First-principles data

* Sc2Se2Te (Immm), vacant Te site (VTe), in the growth regime where the defect forms most readily: r2SCAN+rVV10 with HSE06 band edges (remark: further charges may be stable) formation energy with Fermi level at valence band top (charge +2) 0.26 eV, formation energy with Fermi level at valence band top (charge +1) 1.52 eV, formation energy with Fermi level at valence band top (charge 0) 2.85 eV
* Zn0.364Cd0.636S (F-43m), random alloy: r2SCAN meta-GGA volume 23.1 Å³ per atom
* Cu2HgSiS4 (Pmn21), Mg on Cu's site: HSE06 hybrid DFT (remark: further charges may be stable) transition level above valence band (+1/0) 1.62 eV, transition level below conduction band (+1/0) 0.02 eV
* SmTe2 (P4/nmm), (001) surface, ending in Te over Sm: r2SCAN+rVV10 outer atoms move out from slab middle (Te) 0.09 Å